Simulation summary

crystal, system, method, remark, result
the reaction SiCl4* → SiCl3* + Cl* on Si-terminated tetragonal MoSi2(112) precovered with 5.6 I per nm², 1.24 nm² cell, r2SCAN+rVV10//rev-vdW-DF2, "the same calculation in rev-vdW-DF2 missed its lab check on clean surfaces' barriers; the surface itself rearranges; the barrier may be too high, as the path starts above the reactants' lowest state; the layer rearranges into a higher form than its reference, and a lower one may exist; the search may have missed a lower arrangement of the layer", activation barrier from the adsorbed reactant 2.44 eV
reaction Ru(chd)(CO)3* → Ru(cyclo[CH2CHCHCHCHCH])(CO)3* + H* on Al-terminated RuAl(100) precovered with 14.9 Al per nm², "1.61 nm² cell, chd: 1,3-cyclohexadiene", optB88-vdW//rev-vdW-DF2, the same calculation in rev-vdW-DF2 missed its lab check on clean surfaces' barriers; the surface itself rearranges; the layer is metastable, activation barrier from the adsorbed reactant 1.63 eV
NH3* → NH2* + H* on Ir(211) precovered with 9.1 NH/nm², 1.09 nm² cell, rev-vdW-DF2, this method missed its lab check on clean surfaces' barriers, "activation barrier from the adsorbed reactant 1.41 eV; energy of the transition state relative to the gas-phase reactant 0.50 eV; energy of the transition state less that on the clean surface, both relative to the gas 1.05 eV"
reaction chd* → cyclo[CH2CHCHCHCHCH]* + H* on Ru(0001) precovered with 2.5 acac per nm², "1.59 nm² cell, acac: acetylacetonate, chd: 1,3-cyclohexadiene", optB88-vdW//rev-vdW-DF2, the same calculation in rev-vdW-DF2 missed its lab check on clean surfaces' barriers, activation barrier from the adsorbed reactant 0.02 eV
N2O* → NO* + N* on Mo(110) precovered with 1.7 C6H6/nm², 1.75 nm² cell, rev-vdW-DF2, "this method missed its lab check on clean surfaces' barriers; an adsorbed state may be short-lived; it may split as it lands; the barrier may be too high, as the path starts above the reactants' lowest state; the layer rearranges into a higher form than its reference, and a lower one may exist; a lower path, on which other bonds change too, may exist", activation barrier from the adsorbed reactant 0.77 eV
reaction RhCp(CO)2* → Rh(CO)2* + (Cp)* on Rh(211) precovered with 1.7 (Cp) per nm², 1.78 nm² cell, rev-vdW-DF2, "this method missed its lab check on clean surfaces' barriers; the layer rearranges into a higher form than its reference, and a lower one may exist; an adsorbate's ring lies on the surface, and has nearly left its metal; the search may have missed a lower arrangement of the layer", activation barrier from the adsorbed reactant 0.47 eV